tetragonal Cs₂VBr₅ (space group I4mm) / r2SCAN+U+rVV10 / site-averaged V spin moment (incl. induced contributions): 2 μ_B
monoclinic ZnVSi₂O₆ (space group C2/c) / r2SCAN+U / site-averaged V spin moment (incl. induced contributions): 3 μ_B
Ca2NiO3Br (space group P4/nmm) / r2SCAN / site-averaged Ni spin moment (incl. induced contributions): 1 μ_B
Tl2CdFeF6 (space group Immm) / r2SCAN+U / site-averaged Fe spin moment (incl. induced contributions): 4 μ_B
olivine LiFeAsO4 (space group Pnma) / r2SCAN+U / site-averaged Fe spin moment (incl. induced contributions): 4 μ_B
CoGeO3 (space group R-3) / r2SCAN+U / site-averaged Co spin moment (incl. induced contributions): 3 μ_B
orthorhombic NiSbO₄ (space group Imma) / r2SCAN+U / site-averaged Ni spin moment (incl. induced contributions): 1 μ_B
GeV(BO3)2 (space group R-3) / r2SCAN+U / site-averaged V spin moment (incl. induced contributions): 3 μ_B
ferberite (FeWO4) (space group P2/c) / r2SCAN+U / site-averaged Fe spin moment (incl. induced contributions): 4 μ_B
Eu2ThH8 (space group Immm) / r2SCAN+U / site-averaged Eu spin moment (incl. induced contributions): 7 μ_B
ZnNbF6 (space group P-1) / r2SCAN / site-averaged Nb spin moment (incl. induced contributions): 1 μ_B
orthorhombic ScTi₂Pd₂In₃ (space group Amm2) / r2SCAN / site-averaged Ti spin moment (incl. induced contributions): 0.82 μ_B
Ni(IO3)2 (space group P21) / r2SCAN / site-averaged Ni spin moment (incl. induced contributions): 2 μ_B
rhombohedral Eu₂BN₂Br (space group R3̄m) / r2SCAN+U / site-averaged Eu spin moment (incl. induced contributions): 6.99 μ_B
Sr2MnSn2O8 (space group C2/m) / r2SCAN+U / site-averaged Mn spin moment (incl. induced contributions): 3 μ_B
NiPtTeO6 (space group P42nm) / r2SCAN+U / site-averaged Ni spin moment (incl. induced contributions): 2 μ_B